compound & space group & system & functional & remark & result & lab value \\
\hline
ordered Ge$_{0.5}$Si$_{2.5}$N$_4$ & #6 & neutral antisite Ge on the Si sublattice (Ge$_\text{Si}$) (site 4 of 5), 28-atom cell, from the pure elements & PBE+D3(BJ) & doubtful: it includes the strain energy of another functional's geometry & defect formation enthalpy ΔH$_f$ 2.58 eV & - \\
rutile-type O$_2$Si & - & - & PBE+D3 & doubtful: it includes the strain energy of another functional's geometry & ΔH$_f$ -2.64 eV per atom & formation enthalpy = -874.4 kJ/mol (stishovite, 298 K) \\